We ran r²SCAN on H bound to the Si vacancy in cobalt disilicide in Fm-3m (H adjacent to 1 Si and 2 Co) (remark: not checked against measurements) and found that its binding energy of interstitial H to the vacancy (positive if they attract, without zero-point energy) is 0.92 eV and its binding energy of interstitial H to the vacancy (positive if they attract, with zero-point energy) is 0.96 eV.